crystal; case; theory; remark; result
amorphous SiO2 with a surface OH density of 4.1 nm⁻²; "B atom (in BF2; bonded to 2 F, and to O of the surface) of reacted BF3 (split into BF2 (on O) and F (on Si)), at a coverage of 0.69/nm²"; r2SCAN ΔSCF on r2SCAN+rVV10 geometries; "its lab check passed, but had no case like this; one small patch, and a learned potential made the glass; the surface is metastable, as it has a lower form; other products may be lower"; B 1s BE (vs. E_vac of the adsorbate-free surface, one-point calibration to experiment) 200.68 eV
hydroxylated α-Al2O3(0001) slab carrying 15.3 bridging OH groups per square nanometer of surface; "B atom (in B2H5; bonded to 4 H and B) of the adsorbed product of the step O-H* + B2H6 → O-B2H5* + H2, at a coverage of 0.73/nm²"; HSE06 ΔSCF on r2SCAN+rVV10 geometries; "its lab check passed, but had no case like this; the product may have lower forms"; B 1s BE (vs. E_vac of the adsorbate-free surface, one-point calibration to experiment) 193.86 eV
bare monoclinic HfO2(-111); "B atom (bonded to 4 H and B; one of 2 alike) of intact adsorbed B2H6, coverage 0.76 per nm²"; HSE06 ΔSCF on r2SCAN+rVV10 geometries; "its lab check passed, but had no case like this; at best metastable, as a reacted form is lower"; B 1s BE (vs. E_vac of the adsorbate-free surface, one-point calibration to experiment) 195.94 eV
NiAl(110) (clean surface); "B atom (in B2H5; bonded to 3 H and B, and to 2 Ni and Al of the surface) of reacted B2H6 (split into B2H5 (on Al and Ni) and H (on Ni)), at a coverage of 1.08/nm²"; r2SCAN ΔSCF on r2SCAN+rVV10 geometries; "its lab check passed, but had no case like this; other products may be lower"; B 1s XPS peak position on a Fermi-referenced binding-energy scale calibrated with one measured line 189.12 eV